First-principles data

Within r2SCAN, the (001) surface of rock-salt YAs in Fm-3m (17.5 Å film) is found to have an electron work function of 4.09 eV.
The (100) face of orthorhombic AgCu2Sn intermetallic in Pmn2_1 (6.7 Å thick) was studied in PBEsol, where its electron work function equals 4.64 eV.
The (110) surface of B2 CoFe in Pm-3m (8.0 Å film) was studied in PBEsol, where its electron work function equals 4.17 eV.
The (110) face of tetragonal MnFeNi intermetallic in I4mm (5.2 Å thick) was studied in PBE (remark: not the ground state), where its electron work function equals 4.36 eV.
Within HSE06, an ultrathin sheet of tantalum sulfide TaS2 (remark: doubtful: this k-mesh is coarse for a metal) is found to have an electron work function of 4.92 eV.
Within revPBE, the (001) face of B33 NiZr (6.1 Å thick) is found to have an electron work function of 3.10 eV.
The (001) face of tetragonal tantalum niobium carbide Ta2NbC3 in I4/mmm (6.7 Å thick) was studied in PBE, where its electron work function equals 3.55 eV.
The (001) surface of beta-tin Si in I41/amd (16.5 Å film) was studied in PBEsol, where its electron work function equals 4.38 eV. In experiments on Si (Fd-3m), the work function is 4.85 eV (single crystal, (001) face, 2x1 reconstructed clean surface).
Within PBE, the (110) face of tetragonal molybdenum arsenide Mo5As4 in I4/m (6.8 Å thick) is found to have an electron work function of 4.17 eV.
Within optB86b-vdW, the (11-20) face of trigonal PtSeTe in P-3m1 (7.8 Å thick) is found to have an electron work function of 5.11 eV.
The (010) face of orthorhombic Fe3Co intermetallic in Cmmm (6.0 Å thick) was studied in PBEsol, where its electron work function equals 4.13 eV.
An ultrathin sheet of iron sulfide FeS was studied in PBE (remark: doubtful), where its electron work function equals 4.81 eV.